Simulation summary

We ran DFT-PBEsol on Bi on C's site in C [Fd-3m] (neutral, 1 unpaired electron) (remark: from a small supercell, whose images affect the defect strongly) and found that its distance from Bi to C (the 4 nearest C) is 1.96 Å and its stretching force constant between Bi and C (the 4 nearest C) is 30.4 eV/Å².